First-principles data

r2SCAN meta-GGA predicts that the (11-20) surface of rhombohedral ordered ZnS0.5Se0.5 [#160] (thickness t = 7.9 Å) (remark: doubtful: it includes the strain energy of another functional's geometry) has a surface energy of 0.45 J/m2. PET-OMat-S (machine-learned potential) predicts that the (110) surface of orthorhombic TiGeSi [#22] (thickness t = 4.2 Å) has a surface energy of 1.66 J/m2.